First-principles data

amorphous phase of Zn2SiO4, reaction Si-O + H2O → Si-OH + H-O of one molecule with one Si-O bond, lowest of all such bonds tested | r2SCAN+rVV10 (remark: this method missed its lab check on reaction energies; a learned potential made the glass; the search is unsure in glasses with a metal) | ΔEr with respect to the isolated gas molecule and the empty glass host (exothermic if < 0) -2.10 eV
reaction Al(N(CH3)2)2* → Al(N(CH3)2)* + N(CH3)2* on Al-terminated RuAl(100) | RPBE//rev-vdW-DF2 (remark: this method puts whole depositions too far uphill) | reaction energy relative to isolated adsorbed species, without coadsorbate interactions 0.42 eV
methylated a-SiO2 (SiOCH model) with 2.8 Si-CH3 and 1.4 OH per nm², reaction Ru(chd)(CO)3 → Ru(chd)(CO)2* + CO (Ru(chd)(CO)3 = tricarbonyl(1,3-cyclohexadiene)ruthenium), 1.45 nm² surface unit cell | optB88-vdW//r2SCAN+rVV10 (remark: not checked against measurements; one patch of a glass that a learned potential made; the slab may have a lower form) | reaction energy from the separated reactants to the adsorbed products 0.41 eV | energy of the separated products relative to the separated reactants 0.81 eV | energy required to desorb the gaseous product 0.40 eV
CH2CHCHCH(a) → CHCHCHCH(a) + H(a) on the Ru(0001) facet | optB88-vdW//rev-vdW-DF2 (remark: not checked against measurements) | reaction energy relative to isolated adsorbed species, without coadsorbate interactions -0.28 eV
MoO2Br2* + Si(CH3)3* → MoO2Br* + SiBr(CH3)3* on Mo(110) | r2SCAN+rVV10//rev-vdW-DF2 (remark: this method puts whole depositions too far uphill) | reaction energy relative to isolated adsorbed species, without coadsorbate interactions 1.69 eV
surface reaction CH3NH2_ads → CH2NH2_ads + H_ads on NiAl(110), Al/Ni termination | r2SCAN+rVV10//rev-vdW-DF2 (remark: not checked against measurements) | reaction energy relative to isolated adsorbed species, without coadsorbate interactions 0.49 eV
SiO2 (amorphous, Si:OH = 6:1, model formula Si36O75H6), reaction Si-O + HF → Si-F + H-O of one molecule with one Si-O bond, lowest of all such bonds tested | PBE0-D3(BJ) on r2SCAN+rVV10 geometries (remark: the same calculation in r2SCAN+rVV10 missed its lab check on reaction energies; the glass is a bond-switching model) | ΔEr with respect to the isolated gas molecule and the empty glass host (exothermic if < 0) -0.69 eV
WOCl2(a) → WOCl(a) + Cl(a) on the W(110) facet | rev-vdW-DF2 (remark: this method puts whole depositions too far uphill) | reaction energy relative to isolated adsorbed species, without coadsorbate interactions -0.90 eV
bare wz-ZnO(10-10), ligand transfer O* + TiF4 → O-TiF3* + F*, which hands F to a top Zn atom (originally bonded to 3 O), surface unit cell of 1.34 nm² | HSE06-D3(BJ)//r2SCAN+rVV10 (remark: not checked against measurements; the ligand ends on another atom) | ΔE_rxn (separated reactants → product) -2.36 eV
β-Si3N4(0001) with 6.0 × 10¹⁴ cm⁻² OH and 6.0 × 10¹⁴ cm⁻² NH, reaction O-H* + butanal → O-(butanal·H)*, 1.50 nm² surface unit cell | optB88-vdW//r2SCAN+rVV10 (remark: not checked against measurements; the slab has a lower form) | reaction energy from the separated reactants to the adsorbed products -0.87 eV
fluorinated α-Al2O3(0001) with 15.3 F/nm², ligand transfer F* + Al(CH3)3 → CH3* + AlF(CH3)2, which hands CH3 to a top Al atom (originally bonded to 3 O and 3 F), surface unit cell of 1.37 nm² | HSE06-D3(BJ)//r2SCAN+rVV10 (remark: not checked against measurements; a surface atom is also pulled from its site; the product has a lower form) | net reaction energy including product desorption, relative to the separated reactants 2.09 eV | ΔE_des of the gaseous product 1.79 eV
dissociation of cyclo[CH(SiI3)CHCHCHCH]* into cyclo[CH(SiI2)CHCHCHCH]* and I* on the Ni-terminated (100) slab of δ-Ni2Si (b < a < c) | RPBE//rev-vdW-DF2 (remark: not checked against measurements) | reaction energy relative to isolated adsorbed species, without coadsorbate interactions -2.12 eV